Simulation summary

r²SCAN+rVV10 predicts that the reaction [C5H7O2]* + Mo(cht)(CO)3 → [C5H7O2]Mo(cht)(CO)2* + CO (Mo(cht)(CO)3 = tricarbonyl(cycloheptatriene)molybdenum) at a full inhibitor layer of acetylacetone (enol) (bound by Hacac → C5H7O2* + ½ H2; 3.4 per nm²), less one molecule per cell, on TiN(100) (clean surface) (1.78 nm² supercell) (remark: a spectator ligand has slipped on or left its metal) has a q_B(reacting O, TS) from Bader charge analysis of -1.23 e, a q_B(reacting Mo, TS) from Bader charge analysis of 1.45 e and a q_B(reacting C, TS) from Bader charge analysis of 0.95 e.